First-principles data

Task: estimate the GGA-PBEsol result for CdZn3Be4S2Te6 [#42].
Answer: formation energy -0.4 eV/atom

Task: estimate the r2SCAN meta-GGA result for a Cu substitutional on Fe (CuFe) (16-fold site) in Fe5Hf [#216] (on 1 of 20 sublattice sites).
Answer: substitution energy 1.1 eV

Task: estimate the r2SCAN meta-GGA result for Ag6AsPSe8 [#6].
Answer: bulk modulus 40 GPa

Q: What does HISS give for the (100) surface of CaPbO3 [Pnma] (5.9 Å film)?
A: The ionization energy is 7.1 eV.

Task: estimate the GGA-PBEsol result for Ni3CuIr4 [#42].
Answer: density of states within about 0.4 eV of the Fermi level 1.272 states/eV per atom and energy of mixing from IrNi and IrCu in the Pmmn structure 6.639 meV/atom

Q: What does HSE03+SOC give for InAu2Mg3 [#123]?
A: The computed band gap is 0.0 eV.

Task: estimate the MS-B86bl result for Hf2Ge (101) [#140] (film thickness 4.1 Å) (remark: doubtful: it includes the strain energy of another functional's geometry).
Answer: surface energy 2.0 J/m2

Q: What does HSE06 hybrid DFT give for Mg3Si2 (100) [#96] (film thickness 5.2 Å) (remark: doubtful: it includes the strain energy of another functional's geometry)?
A: The surface energy is 0.7 J/m2.

Q: What does vdW-DF give for a 2D form of CoTeBr [#59] (1-layer)?
A: The work function is 5.7 eV.

Task: estimate the r2SCAN meta-GGA result for ZnRhZrMg (110) [#216] (film thickness 6.8 Å).
Answer: density of states within about 0.2 eV of the Fermi level 0.743 states/eV per atom

Task: estimate the GGA-PBEsol result for a W substitutional on Hf (WHf) in Au4MnHf [#123] (on 1 of 4 sublattice sites).
Answer: density of states within about 0.4 eV of the Fermi level 0.435 states/eV per atom, spin polarisation near the Fermi level 13.49 %, net spin moment of the cell 16.97 μB and largest spin moment on one atom 4.002 μB

Task: estimate the r2SCAN meta-GGA result for Pd2GeSi (110) [#99] (film thickness 9.6 Å).
Answer: work function 4.7 eV

Task: estimate the GGA-PBEsol result for a Fe substitutional on Nb (FeNb) in NbLa2O5 [#87] (on 1 of 4 sublattice sites).
Answer: computed widest gap near the Fermi level 1.109 eV and computed gap between filled and empty levels 1.109 eV

Task: estimate the PET-MAD-S 1.6 (machine-learned potential) result for Cs2MgBr4 [I4/mmm].
Answer: shear modulus (Hill average) 7.56 GPa, Young's modulus (Hill average) 19.72 GPa, elastic constant C11 32.65 GPa, elastic constant C12 8.41 GPa, elastic constant C13 9.07 GPa and elastic constant C33 32.48 GPa

Q: What does GGA-PBEsol give for Ga2V3 (100) [#127] (film thickness 13.0 Å)?
A: The work function is 4.5 eV.

Task: estimate the r2SCAN meta-GGA result for neutral antisite As on the Sc sublattice (AsSc) in ScAsTe [#129] (supercell of 24 atoms) (remark: doubtful).
Answer: density of states within about 0.4 eV of the Fermi level 0.274 states/eV per atom